First-principles data

Task: estimate the r²SCAN+D3(BJ) result for CuAu-ordered Al₀.₅Ga₀.₅N ((001)-plane biaxial strain: +2%) (remark: without LO-TO splitting).
Answer: highest zone-center phonon frequency 689 cm-1

Q: What does Stillinger-Weber (force field) give for CdHgZnS₃ (space group P3m1) ((0001)-plane biaxial strain: -1.2%) (remark: without LO-TO splitting)?
A: The highest zone-center phonon frequency is 450 cm-1.